Calculations on Pt8Sn (I4/mmm) with DFT (LDA) (remark: doubtful: it includes the strain energy of another functional's geometry) yield an E_f of -0.1 eV atom⁻¹.
With DFT (PBEsol), we obtain for Ni6InSb (P-6m2) an E_f of -0.2 eV atom⁻¹.
With DFT (r2SCAN), we obtain for YRhP (P-62m) an E_f of -1.3 eV atom⁻¹.
With vdW-DF3-opt1, we obtain for SrPdMg (P-6m2) (remark: doubtful: it includes the strain energy of another functional's geometry) an E_f of -0.5 eV atom⁻¹.
Calculations on LaCu4Ga (Cmmm) with vdW-DF2 (remark: doubtful: it includes the strain energy of another functional's geometry) yield an E_f of -0.2 eV atom⁻¹.
With DFT (r2SCAN), we obtain for In6P4AsSb (P3m1) an E_f of -0.3 eV atom⁻¹.
With r2SCAN+rVV10, we obtain for CaZn7S5Se3 (P3m1) an E_f of -1.0 eV atom⁻¹.
Calculations on ScNbO4 (C2/m) with LAK (remark: doubtful: it includes the strain energy of another functional's geometry) yield an E_f of -3.4 eV atom⁻¹.
Calculations on RbScO2 (P4/nmm) with DFT (LDA) yield an E_f of -3.0 eV atom⁻¹.
Calculations on HfNbCr4 (F-43m) with DFT (r2SCAN) yield an E_f of 0.1 eV atom⁻¹.
With PBEsol+D3(BJ), we obtain for ordered Mg0.25Cd0.25Zn0.5S (Cm) (remark: doubtful: it includes the strain energy of another functional's geometry) an E_f of -1.0 eV atom⁻¹.
Calculations on Ra4As3PH4 (R3m) with PET-MAD-S 1.6 (machine-learned potential) yield an E_f of -0.7 eV atom⁻¹.